Calculated properties

Q: What does r2SCAN+rVV10 give for a free-standing HfO2 slab (parent phase: cubic Fm-3m, orientation: (100), cation layers: 6) (symmetry-restricted, without adsorbates) (remark: not checked against measurements; keeps its phase only while its symmetry is held)?
A: The cation-plane spacing d(1–2), numbered from the outermost plane, mean of top and bottom is 2.447 Å, the cation-plane spacing d(2–3), numbered from the outermost plane, mean of top and bottom is 2.543 Å and the cation-plane spacing d(3–4), numbered from the outermost plane, mean of top and bottom is 2.511 Å.

Task: estimate the r2SCAN+rVV10 result for a T-phase (P42/nmc) ZrO2 (101) film with 6 layers of metal ions and vacuum on both sides (hkl in the 3.6 × 3.6 × 5.2 Å cell setting, 1×2 surface supercell, pristine surfaces) (remark: not checked against measurements).
Answer: cation-plane spacing d(1–2), numbered from the outermost plane, mean of top and bottom 2.915 Å, cation-plane spacing d(2–3), numbered from the outermost plane, mean of top and bottom 2.952 Å and cation-plane spacing d(3–4), numbered from the outermost plane, mean of top and bottom 2.951 Å

Task: estimate the r2SCAN+rVV10 result for a T-phase (P42/nmc) Hf0.5Zr0.5O2 (100) film with 6 layers of metal ions and vacuum on both sides (indices defined for lattice constants 3.6, 3.6, 5.2 Å, hafnium and zirconium occupying alternate planes, nothing adsorbed) (remark: not checked against measurements; the film left that phase as it relaxed, and what it became depends on the search).
Answer: cation-plane spacing d(1–2), numbered from the outermost plane, mean of top and bottom 1.151 Å, cation-plane spacing d(2–3), numbered from the outermost plane, mean of top and bottom 2.506 Å and cation-plane spacing d(3–4), numbered from the outermost plane, mean of top and bottom 1.262 Å

Task: estimate the r2SCAN+rVV10 result for a theta-Al2O3 (001) slab model (space group C2/m, 6 cation layers, no substrate) (2 HF adsorbed per side per 34 Å², (2×1) surface unit cell, indices of the 11.8 × 2.9 × 5.6 Å bulk cell) (remark: not checked against measurements).
Answer: cation-plane spacing d(1–2), numbered from the outermost plane, mean of top and bottom 2.604 Å, cation-plane spacing d(2–3), numbered from the outermost plane, mean of top and bottom 2.840 Å and cation-plane spacing d(3–4), numbered from the outermost plane, mean of top and bottom 2.605 Å

Task: estimate the r2SCAN+rVV10 result for a self-standing TiO2(010) film of 2 cationic layers derived from the bulk brookite structure (Miller indices referred to a 9.2 × 5.4 × 5.1 Å cell, clean surface) (remark: not checked against measurements; the film left that phase as it relaxed, and what it became depends on the search).
Answer: cation-plane spacing d(1–2), numbered from the outermost plane, mean of top and bottom 2.368 Å

Task: estimate the r2SCAN+rVV10 result for a free-standing (100) film of 6 cation layers cut from α-PbO2-type (Pbcn) SnO2 (indexed on a 4.7 × 5.7 × 5.2 Å cell, with 2 HF taken up on each face per 30 Å² cell) (remark: not checked against measurements).
Answer: cation-plane spacing d(1–2), numbered from the outermost plane, mean of top and bottom 2.365 Å, cation-plane spacing d(2–3), numbered from the outermost plane, mean of top and bottom 2.363 Å and cation-plane spacing d(3–4), numbered from the outermost plane, mean of top and bottom 2.365 Å

Task: estimate the r2SCAN+rVV10 result for the 8-cation-layer free-standing (10-10) slab of hexagonal wurtzite ZnO (P63mc) (clean surface) (remark: not checked against measurements).
Answer: cation-plane spacing d(1–2), numbered from the outermost plane, mean of top and bottom 2.703 Å, cation-plane spacing d(2–3), numbered from the outermost plane, mean of top and bottom 2.786 Å, cation-plane spacing d(3–4), numbered from the outermost plane, mean of top and bottom 2.796 Å and cation-plane spacing d(4–5), numbered from the outermost plane, mean of top and bottom 2.799 Å